DFT results

r2SCAN on r2SCAN+rVV10 geometries run on amorphous HfO2 with 6.7 OH per nm², intact adsorbed Co(CO)3(NO), coverage 0.84 per nm² (remark: one small patch, and a learned potential made the glass) finished: ΔVL on adsorption with respect to the adsorbate-free substrate = -0.04 eV
TASK run on V_O near the a-La₂O₃/a-HfO₂ interface, 4.1 Å into the amorphous HfO2 from interface 2, at a site bonded to 3 Hf (remark: one site in one model; a nearby site is lower; a lower state of another sort isn't counted; a lower structure may be missing; the same calculation in HSE06 missed its lab check) finished: effective electron correlation energy, U_eff, of the defect in charge state +1 = 0.26 eV
ωB97M-V/SMD//B3LYP-D4 run on wet-etch step in which aqueous F⁻ together with NH₄⁺ breaks the Ge-Si bond of GeH₃-SiH₃ (cluster model for SiGe), 3 further explicit waters, etchant at 1 mol/L, its parts already together, direct path with no adduct (remark: this method missed its lab check; no saddle was found, so a constrained structure stands in for it) finished: electronic energy of TS1 relative to separated reactants, Ge–F forming and Ge–Si breaking = 122.1 kJ/mol, ΔEel(TS2, Ge–O formation) vs. separated reactants = 118.6 kJ/mol
r2SCAN+rVV10 + transition-state theory with a kT/h prefactor run on Si dangling bond backed by three C near the nitrided SiO₂/4H-SiC interface on the polar faces, 0.7 Å into the 4H-SiC from interface 1, the Si face, (0001), of 4H-SiC against nitrided SiO2, total charge 0, reaction: Si-H + HCl → Si-Cl + H2 (remark: one path at one site in one model; the products have a lower arrangement; not checked against measurements) finished: zero-point-corrected log10 of the reverse reaction rate in s⁻¹ at 125 °C = -1.0, zero-point-corrected log10 of the reverse reaction rate in s⁻¹ at 400 °C = 4.9
r²SCAN run on ZrSi₂ (space group No. 63), interstitial S (Sᵢ) diffusion, at rest S takes a site of Si and pushes that atom out, at the highest saddle for diffusion within the (010) plane, S next to 4 Si and 3 Zr, host Si displaced off the lattice sites finished: lowest of the three local vibrational mode energies of S (host atoms fixed) = 16 meV, S vibrational energy ħω (middle of three modes, frozen host lattice) = 26 meV, ħω_max of the three S modes (fixed host) = 28 meV
RPBE//r2SCAN+rVV10 run on initially unpassivated ZrN(100) with iodine adsorbed to an areal density of 7.2 atoms/nm², reaction 1/2 I2(g) → I(surface), 0.84 nm² cell (remark: not checked against measurements) finished: average ΔE of reaction over the coverage range from zero to the present coverage = -1.21 eV, mean reaction energy between 4.8 nm⁻² and this coverage = -0.17 eV
optB88-vdW on rev-vdW-DF2 geometries run on clean platinum (111) surface, ordered monolayer of C6H6O (R-OH → RO* + ½ H2, R = phenyl), 4.28 molecules per nm², 2 per cell (remark: this kind of calculation missed its lab check; such changes were mostly too negative; noisy by about 0.05 eV) finished: work function change upon coating = -1.39 eV
HSE06 + one-dimensional multiphonon theory run on 4H-SiC (space group P63mc), Be on Si's site next to Ti on Si's site, on the hexagonal site of Si and the quasi-cubic site of Si, net spin 2 μB at charge 0 and 1 μB at charge -1 (remark: the spin is unsure; the carrier changes its orbital on the way; from an extrapolated curve; near or past the s-wave limit, so it only shows fast capture; such values missed their lab check badly, and real capture can be far faster) finished: direct NMP hole capture cross section, 300 K, charge state -1 = 5.8e-13 cm², direct NMP hole capture cross section, 150 K, charge state -1 = 1.2e-12 cm², direct NMP hole capture cross section, 450 K, charge state -1 = 3.8e-13 cm², direct multiphonon hole capture coefficient at room temperature for the defect in charge state -1 = 5.3e-06 cm³/s, Ea of the hole-capture cross-section σp(T) around 300 K (initial charge state q = -1) = -0.03 eV
r2SCAN-D4/SMD//B3LYP-D4 run on aqueous oxidation of the Ge-H bond of GeH3-H by peracetic acid with HF, 3 further explicit waters, etchant at 1 mol/L, its parts already together, one-step oxidation (remark: this method missed its lab check; B3LYP-D4 and ωB97M-V disagree, so the saddle may be misplaced; ωB97M-V's barriers for Ge and SiGe are far above those from measured etch rates) finished: Gibbs energy of activation at 25 °C taken as the largest increase from the reactants or any preceding minimum = 70.3 kJ/mol, log10 k (Eyring, per bond, k in s⁻¹, 25 °C, 1 M preassociated etchant) = 0.5
ωB97M-V/SMD//B3LYP-D4 run on aqueous oxidation of the Ge-Ge bond of GeH2-Ge on an edge of a ten-atom cage cut from germanium and capped with H, as on a (100) face (a cluster model of germanium) by H2O2, 3 further explicit waters, etchant at 1 mol/L, one-step oxidation (remark: this method missed its lab check; probably too high, as this functional overestimates saddles with a long O-O bond) finished: GTS − G_reactants (separated reactants) for making 2 Ge-O bonds, breaking Ge-Ge and O-O and transferring H, at 25 °C = 172.7 kJ/mol
harmonic transition-state theory on RPBE//rev-vdW-DF2 run on the reaction MoOCl4* → MoOCl3* + Cl* on Si-terminated Mo3Si(110) precovered with 14.8 O per nm², 1.35 nm² cell (remark: the layer has a lower arrangement that the search missed; the surface itself rearranges; the layer rearranges into a higher form than its reference, and a lower one may exist; any barrier to entering the layer is left out; may be too fast, as any rise to the separated fragments isn't counted) finished: log10(reaction probability per collision from the gas) at 300 °C, site blocking by the layer ignored = -21.6
ωB97M-V/C-PCM//B3LYP-D4 run on aqueous cleavage of the Si-O bond of SiF3-OAl(OH)3⁻ (a cluster model of a silicate of Al) by HF with H3O⁺, 3 further explicit waters, etchant at 1 mol/L, its parts already together, associative path (remark: this method missed its lab check; the metal has fewer neighbors than in many solids, so may react far more easily than its film; the metal may hold too few waters; forms with a further bridge, which can be much lower, were left out) finished: Gibbs energy of activation at 25 °C taken as the largest increase from the reactants or any preceding minimum = 39.6 kJ/mol, log10 k (Eyring, per bond, k in s⁻¹, 25 °C, 1 M preassociated etchant) = 5.8